| formula | system | theory | remark | reactive adsorption energy from the gas (negative if exothermic) [eV] |
|---|---|---|---|---|
| AlEt3 adsorbed on bare β-Si3N4(0001) | coverage 0.67 per nm², reacted: split into Al (on N) and 3 × C2H5 (on Si), 3 Al-C bonds opened | rev-vdW-DF2//r²SCAN+rVV10 | not checked against measurements; counts from the monomer, though the vapour can be largely dimers; the surface is metastable, as it has a lower form; other products may be lower | -7.77 |